| Crystal | Space group | Theory | Enthalpy of formation [eV atom⁻¹] |
|---|---|---|---|
| LaCoNi2 | R-3m | r²SCAN | -0.12 |